compound	space group	method	remark	result
cubic SnZrRaBaO6	F-43m, No. 216	MS0	doubtful	hole effective mass (harmonic mean over directions) 1.269 m₀
orthorhombic AuNCO	Cmcm, No. 63	PBEsol+D3(BJ)	doubtful	hole effective mass (harmonic mean over directions) 0.487 m₀
rhombohedral Mg4BeS3Te2	R3m, No. 160	DFT (PBEsol)	-	hole effective mass (harmonic mean over directions) 0.464 m₀; G_Hill 8.22 GPa; modulus of elasticity (Hill average) 23.34 GPa; single-crystal elastic constant C11 57.79 GPa; single-crystal elastic constant C12 48.26 GPa
monoclinic Zn2SrCl5F	Cm, No. 8	DFT (r2SCAN)	doubtful	hole effective mass (harmonic mean over directions) 2.895 m₀
monoclinic RhBiCl6	C2, No. 5	rVV10	doubtful	hole effective mass (harmonic mean over directions) 3.102 m₀
orthorhombic MgBa3O4	Cmmm, No. 65	r2SCAN+D3(BJ)	-	hole effective mass (harmonic mean over directions) 0.855 m₀
tetragonal Li2GeN2	I4/mmm, No. 139	DFT (r2SCAN)	-	hole effective mass (harmonic mean over directions) 1.117 m₀
trigonal SnNaAs	P3m1, No. 156	LMBJ	-	hole effective mass (harmonic mean over directions) 0.487 m₀
cubic BiAuSrBa	F-43m, No. 216	WC	-	hole effective mass (harmonic mean over directions) 0.263 m₀
AgGaTe2O8	C2/m	DFT (PBEsol)	doubtful: the gap is so narrow that the bands may be inverted	hole effective mass (harmonic mean over directions) 3.613 m₀
LiAg3TiS4	P-43m	DFT (r2SCAN)	-	hole effective mass (harmonic mean over directions) 0.695 m₀; max. Γ phonon freq. (computed cell) 363.4 cm-1
monoclinic Ag5Ba2AsSe5S	Cm, No. 8	DFT (r2SCAN)	-	hole effective mass (harmonic mean over directions) 1.021 m₀
rhombohedral WNa3O3F3	R3, No. 146	DFT (PBEsol)	doubtful	hole effective mass (harmonic mean over directions) 9.263 m₀
tetragonal Zn3S2Te	I-4m2, No. 119	DFT (LDA)	doubtful	hole effective mass (harmonic mean over directions) 0.267 m₀
rhombohedral Th3P4	R-3m, No. 166	mTASK	doubtful	hole effective mass (harmonic mean over directions) 0.161 m₀
monoclinic Ag2KCs3P2	Pm, No. 6	SOGGA11	-	hole effective mass (harmonic mean over directions) 2.155 m₀
tetragonal TiCs2I2Br4	I4/mmm, No. 139	DFT (PBEsol)	-	hole effective mass (harmonic mean over directions) 0.927 m₀; G_Hill 6.01 GPa; modulus of elasticity (Hill average) 15.28 GPa; single-crystal elastic constant C11 20.69 GPa; single-crystal elastic constant C12 5.37 GPa; single-crystal elastic constant C13 8.35 GPa
trigonal AlPSiS	P3m1, No. 156	PBEsol+D3	-	hole effective mass (harmonic mean over directions) 0.522 m₀
monoclinic Zn3HgS2Se2	Pm, No. 6	SOGGA	-	hole effective mass (harmonic mean over directions) 0.243 m₀; G_Hill 25.03 GPa; modulus of elasticity (Hill average) 66.93 GPa; Hill-averaged Poisson ratio 0.337; longitudinal sound velocity vl (polycrystalline) 4.178 km s⁻¹
SiGeS4	P21	DFT (LDA)	-	hole effective mass (harmonic mean over directions) 1.271 m₀; G_Hill 10.50 GPa; modulus of elasticity (Hill average) 27.05 GPa; max. Γ phonon freq. (computed cell) 571.5 cm-1; Hill-averaged Poisson ratio 0.288
BaCa2Mg6Sb6	P-31m	MS0	-	hole effective mass (harmonic mean over directions) 0.256 m₀
monoclinic Mo3S4SeTe	Cm, No. 8	MGGAC	-	hole effective mass (harmonic mean over directions) 0.917 m₀
tetragonal Li6S2Se	I4/mmm, No. 139	DFT (PBEsol)	-	hole effective mass (harmonic mean over directions) 0.694 m₀; G_Hill 31.13 GPa; modulus of elasticity (Hill average) 73.98 GPa; single-crystal elastic constant C11 81.39 GPa; single-crystal elastic constant C12 17.53 GPa
tetragonal BiSbNb2O8	I-4, No. 82	MS-B86bl	-	hole effective mass (harmonic mean over directions) 1.795 m₀
triclinic Al2Cd2CaSe6	P1, No. 1	MS1	-	hole effective mass (harmonic mean over directions) 1.244 m₀
rhombohedral Sr2SBr2	R-3m, No. 166	r2SCAN+D3(BJ)	-	hole effective mass (harmonic mean over directions) 0.999 m₀
tetragonal K2SbO3F	I4mm, No. 107	HLE16	-	hole effective mass (harmonic mean over directions) 1.658 m₀
tetragonal NiRb2Br5	I4mm, No. 107	DFT (r2SCAN)	doubtful	hole effective mass (harmonic mean over directions) 1.626 m₀
monoclinic In2B2O4SeS	Cm, No. 8	AK13	-	hole effective mass (harmonic mean over directions) 2.314 m₀
CaMgK2I6	Pm	mBJ	doubtful	hole effective mass (harmonic mean over directions) 1.647 m₀
cubic Ga3Ca4LiN6	Im-3m, No. 229	SCAN+rVV10	-	hole effective mass (harmonic mean over directions) 0.760 m₀
monoclinic Mg3LiKO4	Cm, No. 8	DFT (r2SCAN)	-	hole effective mass (harmonic mean over directions) 3.257 m₀